Calculated properties

DFT (r2SCAN) predicts that Sr8Ni4O15 in C2/m, no. 12 has a centre of gravity of the occupied O p-orbital PDOS of -2.00 eV.